Simulation summary

BiSi2NbO8 (I-4m2), P substituting for O (2-fold site), 1 in 24 by DFT-PBEsol → calculated widest gap near the Fermi level 0.461 eV, calculated gap between filled and empty levels 0.051 eV
β-Y2Si2O7 (C2/m), In substituting for Y, 1 in 8 by HSE06@PBE → calculated widest gap near the Fermi level 5.899 eV, calculated gap between filled and empty levels 5.899 eV
ordered CdSe0.5Te0.5 (No. 3) by DFT (LDA) → calculated widest gap near the Fermi level 0.434 eV, calculated gap between filled and empty levels 0.434 eV
SiSe2 (Ibam), Cl substituting for Se, 4.17% Cl by PBE+D3(BJ) (remark: doubtful: the cell may not be fully relaxed) → calculated widest gap near the Fermi level 1.250 eV, calculated gap between filled and empty levels 0.000 eV [experiment: undoped SiSe2 (phase not stated): band gap 2.4 eV]